Calculated properties

r2SCAN+rVV10 gives orthorhombic Na₂BaBr₄ (Cmcm, #63) an E_hull of 35 meV/atom, a cohesive energy Ec of 3.58 eV per atom and a calculated density of 3.96 g/cc.